First-principles data

MgZn3O4 [Pm-3m]
functional: DFT-PBEsol
enthalpy of mixing ΔH_mix from the Fm-3m end members ZnO and MgO: -5.747 meV/atom

MgZnO2 [P4/mmm]
functional: MACE-MPA-0+D3(BJ) (machine-learned potential)
enthalpy of mixing ΔH_mix from the Fm-3m end members ZnO and MgO: -6.519 meV/atom

Mg3ZnO4 [Pm-3m]
functional: DFT (r2SCAN)
remark: doubtful: it includes the strain energy of another functional's geometry
enthalpy of mixing ΔH_mix from the Fm-3m end members ZnO and MgO: -3.078 meV/atom

Mg5Zn3O8 [I4/mmm]
functional: optB88-vdW
remark: doubtful: it includes the strain energy of another functional's geometry
enthalpy of mixing ΔH_mix from the Fm-3m end members ZnO and MgO: -3.838 meV/atom